Calculated properties

HSE06 on r2SCAN geometries predicts that an O atom (bonded to 2 In and 2 Zn; 2.59 Å from the defect) at an O vacancy (charge +2; the missing O was bonded to 4 In; nearest metals In at 2.3 Å, In at 2.7 Å, In at 2.7 Å, In at 2.8 Å and In at 3.4 Å) in amorphous ternary oxide containing indium and zinc in a mole ratio of 5 to 1 (remark: such values missed their lab check; a learned potential made the glass) has a NQCC C_Q for ¹⁷O of -1.81 MHz. r2SCAN predicts that a Ga atom (bonded to 4 O; 3.54 Å from the defect) at interstitial H (charge -1; as H on metal; nearest metals Ga at 1.6 Å, Zn at 2.2 Å, Zn at 2.8 Å, Ga at 2.9 Å and Ga at 3.0 Å) in amorphous ternary oxide containing gallium and zinc in a mole ratio of 5 to 1 (remark: such values missed their lab check; a learned potential made the glass; usually not the lowest form at this charge; the sign means little, as η is near 1) has a C_Q (e²qQ/h) of ⁷¹Ga of 18.2 MHz and an asymmetry η_Q of the quadrupole coupling tensor of 1. LDA on r2SCAN+rVV10 geometries gives a free-standing (001) slab of tetragonal (P42/nmc) Hf0.5Zr0.5O2 with 4 cation layers (3.6 × 3.6 × 5.2 Å cell setting, Hf/Zr ordered in alternate layers, 2 O removed per 26 Å² of each surface and 2 F added per atom removed) (remark: not checked against measurements; the film left that phase as it relaxed, and what it became depends on the search; the bare film is only metastable) a ΔE per O → 2 F exchange vs. the bare slab (HF in, H2O out, negative if favorable) of -2.541 eV. r2SCAN+rVV10 predicts that antipolar orthorhombic (Pbca) Hf0.5Zr0.5O2 with uncompensated vacancies on 3.12% of the O sites (clamped to the polar phase's (111) plane at 0% biaxial strain, in its own lowest orientation, one quasi-random Hf16Zr16O62 cell) has an ECN(Hf) of 6.8, an average bond length of Hf of 2.135 Å, an ECN(Zr) of 6.4, an average bond length of Zr of 2.144 Å, an ECN(O) of 3.4 and an average bond length of O of 2.138 Å.